| Formula | Symmetry | System | Method | Result | measured |
|---|---|---|---|---|---|
| cubic Mg7TiH16 | Fm-3m | neutral Ti_{Mg} defect (site 2 of 2), 24-atom host supercell | r2SCAN | DOS near E_F (about ±0.4 eV) 0.098 states/eV per atom; net spin magnetic moment per cell 2.273 μB; largest local spin magnetic moment μ_spin 0.637 μB | - |
| monoclinic ordered Hf0.25Zr0.25Ti0.5Se2 | C2/m | ultrathin sheet, 1-layer slab | r²SCAN+rVV10 | heat of formation -1.34 eV atom⁻¹ | - |
| tetragonal LaFeGe3(100) surface | I4mm | slab thickness = 6.5 Å | AM05 | DOS near E_F (about ±0.2 eV) 0.821 states/eV per atom; spin polarization ratio near the Fermi energy -53.40 %; largest local spin magnetic moment μ_spin 2.172 μB | - |
| LiCrGe2O6 | C2/c | (010) surface, 8.5 Å film | HSE06 | largest local spin magnetic moment μ_spin 2.584 μB | - |
| orthorhombic Si6CGe5 | C222 | neutral v_{Si} defect (next to 1 C), 24-atom supercell, referenced to the pure elements | SevenNet-0+D3(BJ) (machine-learned potential) | energy of formation 1.26 eV | - |
| tetragonal Ir5Sn7 | I4mm | In_{Sn} defect (site 1 of 3), 1/21 substitution | r2SCAN | DOS near E_F (about ±0.4 eV) 0.365 states/eV per atom | - |
| orthorhombic BaO2 | Pnma | - | HSE06 | optical absorption threshold at 10 per micron 5.148 eV; reflectivity at 589 nm 8.007 %; refractive index at 589 nm 1.789; k (589 nm) 0.000; refractive index at 193 nm 1.889; k (193 nm) 0.248 | BaO2 (I4/mmm): refractive index = 1.775 (at 589 nm, middle principal value) |
| tetragonal CaZnSi2N4 | I-4 | - | MACE-MPA-0 (machine-learned potential) | heat of formation -1.01 eV atom⁻¹ | - |